Simulation summary

Formula  Symmetry  Case  Functional  Remark  Highest phonon wavenumber at q = 0 (without LO–TO splitting) [1/cm]
Mn6SSe2Te3  Pm  -  DFT-PBEsol  not the ground state; without LO-TO splitting  285
B3PAsSb  Imm2  under 9 GPa pressure  DFT-PBEsol  without LO-TO splitting  768
Si4GeSn3  Pmm2  at 2 GPa  DFT-r2SCAN  without LO-TO splitting  448
Sr2IrCd  Cm  -  DFT-HSE06  without LO-TO splitting  173
Mg2AgZn2Hg  C2/m  +2.25% isotropic strain within the (001) plane  DFT-HSE06  without LO-TO splitting  230
CsNa2Bi  Pmmn  under 6 GPa pressure  DFT-r2SCAN  doubtful: the result may have an error that comes from the set-up or the analysis; without LO-TO splitting  162
ZnHfN2  I-42d  -  DFT-r2SCAN  without LO-TO splitting  753
Ba3B2Ti3O12  P-62m  -  DFT-PBEsol  without LO-TO splitting  1320